DFT results

Crystal & Space group & System & Theory & Remark & Formation energy [eV] \\
\hline
Ni$_{4}$AgAl$_{5}$ & P4/mmm & neutral $\mathrm{v_{Ag}}$ center, 40-atom supercell, referenced to the pure elements & r²SCAN & - & 0.5 \\
Pd$_{2}$AuAgSn$_{4}$ & P2/m & neutral $\mathrm{Au_{Pd}}$ center (next to 2 Au and 6 Sn), 32-atom supercell, referenced to the pure elements & PBEsol & - & 0.8 \\
ZnBi$_{2}$O$_{6}$ & P-31m & neutral $\mathrm{Zn_{Bi}}$ center, 27-atom supercell, referenced to the pure elements & SOGGA & doubtful: it includes the strain energy of another functional's geometry & 3.3 \\
Ga$_{7}$P$_{6}$Sb & R3m & neutral $\mathrm{v_{P}}$ center (site 6 of 6), 42-atom supercell, referenced to the pure elements & r²SCAN & - & 3.6 \\
Ti$_{3}$HfCN$_{3}$ & Amm2 & neutral $\mathrm{v_{N}}$ center (next to 1 Hf and 5 Ti), 32-atom supercell, referenced to the pure elements & HSE06 & doubtful: it includes the strain energy of another functional's geometry & 2.8 \\
ZrTaV$_{2}$Ge$_{2}$ & P4mm & neutral $\mathrm{Ta_{V}}$ center, 24-atom supercell, referenced to the pure elements & PBEsol & - & 0.4 \\
BaAu2O2 & I41/amd & neutral H interstitial, 30-atom cell, from the pure elements & HSE06 & - & 0.6 \\
Hf2ZnC & P21/m & neutral Hf interstitial, 32-atom cell, from the pure elements & HSE06 & doubtful: it includes the strain energy of another functional's geometry & 2.9 \\
InAl4PAs4 & Imm2 & neutral P-on-In antisite, 50-atom cell, from the pure elements & r²SCAN & - & 2.5 \\
SrCa$_{8}$Pd$_{6}$ & R-3 & neutral $\mathrm{Sr_{i}}$ center, 30-atom supercell, referenced to the pure elements & HSE06 & doubtful: it includes the strain energy of another functional's geometry & 0.7 \\
Ba$_{2}$Mg$_{3}$Ag & R-3m & neutral $\mathrm{v_{Ag}}$ center, 24-atom supercell, referenced to the pure elements & LDA & - & 0.9 \\
Li$_{2}$MgI$_{4}$ & Cmmm & neutral $\mathrm{I_{Mg}}$ center, 42-atom supercell, referenced to the pure elements & MS-B86bl & doubtful: it includes the strain energy of another functional's geometry & 5.6 \\
Ba3Hf2VO9 & P-3m1 & neutral Cu interstitial, 30-atom cell, from the pure elements & r²SCAN & doubtful & 4.0 \\
KAlS$_{2}$ & C2 & neutral $\mathrm{v_{K}}$ center, 32-atom supercell, referenced to the pure elements & PBEsol & - & 3.7 \\
In$_{4}$Al$_{2}$NP$_{5}$ & Pm & neutral $\mathrm{P_{i}}$ center, 24-atom supercell, referenced to the pure elements & r²SCAN & - & 2.0 \\
RhCo$_{2}$Ni$_{3}$Al$_{6}$ & Amm2 & neutral $\mathrm{Co_{Al}}$ center (next to 6 Al, 4 Co, 2 Ni and 2 Rh), 24-atom supercell, referenced to the pure elements & PBEsol & - & 1.9 \\
V$_{3}$Mo & Fm-3m & neutral $\mathrm{Va_{V}}$ center (next to 8 V), supercell of 32 atoms, under vanadium-rich conditions & LDA & doubtful: it includes the strain energy of another functional's geometry & 3.1 \\
Zr$_{2}$Cu$_{2}$Zn & P4/mbm & neutral $\mathrm{v_{Zn}}$ center, 30-atom supercell, referenced to the pure elements & r²SCAN & - & 2.7 \\
Rb$_{2}$TeSe$_{2}$ & Cc & neutral $\mathrm{Se_{Te}}$ center, 30-atom supercell, referenced to the pure elements & PET-OMat-S (machine-learned potential) & - & 0.1 \\
magnetoplumbite-type strontium ferrite & - & neutral $\mathrm{v_{O}}$ center (site 5 of 5), 64-atom supercell, referenced to the pure elements & PBEsol & doubtful & 4.5 \\
BaPtAl$_{6}$ & P4/mmm & neutral $\mathrm{Al_{Pt}}$ center, 32-atom supercell, referenced to the pure elements & PBEsol & - & 2.9 \\
La$_{2}$Ru$_{3}$Ni & R-3m & neutral $\mathrm{Ru_{La}}$ center, 24-atom supercell, referenced to the pure elements & PBEsol & - & 3.1 \\
SnGeSi & I-4m2 & neutral $\mathrm{v_{Si}}$ center (next to 4 Ge), 30-atom supercell, referenced to the pure elements & LDA & doubtful: it includes the strain energy of another functional's geometry & 2.7 \\
Ga$_{4}$Al$_{2}$PAs$_{5}$ & Pm & neutral $\mathrm{v_{Al}}$ center (site 2 of 2), 24-atom supercell, referenced to the pure elements & PBEsol & doubtful & 3.6 \\